DFT results

ferroelectric Pca2_1 Hf₀.₅Zr₀.₅O₂(001) film sandwiched between Ti-terminated TiN(111) electrodes under short-circuit conditions, 8 cation planes thick, ordered alloy, rock-salt TiN strained to fit the film, abrupt single-domain model, polarization counted from cubic fluorite, with 1/2 O removed and 1/2 F added for each outermost cation at its top interface, polarized toward the top interface
functional: r2SCAN+rVV10
remark: not checked against measurements
zero-field OOP polarization of the mid-film geometry (ref. cubic fluorite): 52.8 μC/cm²
dielectric displacement at the film centre: 52.4 μC/cm²
εzz at the film center (relative to bulk at the same in-plane lattice): 0.0 %
average out-of-plane polar cation–anion displacement in the bulk: 0.29 angstrom

ferroelectric o-phase (Pca21) Hf₀.₅Zr₀.₅O₂ (111) layer between two grounded Ru (0001) contacts, 6 cation planes, ordered alloy film, hcp Ru strained in-plane to the film, monodomain with abrupt interfaces, P from cubic fluorite, top electrode's first atomic layer swapped entirely for Nb, down-polarized (away from the top interface)
functional: r2SCAN+rVV10
remark: not checked against measurements
zero-field OOP polarization of the mid-film geometry (ref. cubic fluorite): 43.4 μC/cm²
dielectric displacement at the film centre: 46.8 μC/cm²
εzz at the film center (relative to bulk at the same in-plane lattice): -0.2 %
average out-of-plane polar cation–anion displacement in the bulk: 0.17 angstrom

CoSi₂/Ga₀.₆₇Sc₀.₃₃N/CoSi₂ stack in short circuit ((0001)-oriented wurtzite film, Si-terminated (111) electrodes), 8 cation planes, ordered alloy, rarer cation in zigzag chains, CoSi₂ (fluorite structure) strained to fit, abrupt single-domain slab
functional: r2SCAN+rVV10
remark: not checked against measurements
polarization along the film normal for the mid-film geometry at zero electric field, with respect to the layered hexagonal structure: 117.9 μC/cm²
dielectric displacement at the film centre: 119.9 μC/cm²
εzz at the film center (relative to bulk at the same in-plane lattice): 0.3 %
average out-of-plane polar cation–anion displacement in the bulk: 0.58 angstrom

VN/Ga₀.₆₇Sc₀.₃₃N/VN stack in short circuit ((0001)-oriented wurtzite film, V-terminated (111) electrodes), t = 8 cation layers, cation-ordered alloy (minority species in zigzag chains), VN (B1) strained to lattice-match the film, monodomain state
functional: r2SCAN+rVV10
remark: not checked against measurements; an interface reacted
polarization along the film normal for the mid-film geometry at zero electric field, with respect to the layered hexagonal structure: 117.2 μC/cm²
εzz at the film center (relative to bulk at the same in-plane lattice): 0.5 %